1. monoclinic As$_2$Se$_3$ [P2$_1$/c, #14], Er atom occupying an As lattice site, Wyckoff position 4e, coordinated by 3 Se at 2.42 Å on average: r2SCAN+rVV10 with HSE06 band edges (remark: a lower state may be missing; 4f levels left out) transition level above valence band (+2/0) 0.31 eV, transition level below conduction band (+2/0) 1.69 eV
2. rhombohedral perovskite LaAlO$_3$, H interstitial defect neighboring a Hf atom occupying an Al lattice site, lowest-energy configuration for each charge state: DD-r2SCAN (remark: not checked against measurements) transition level above valence band (+1/0) 2.41 eV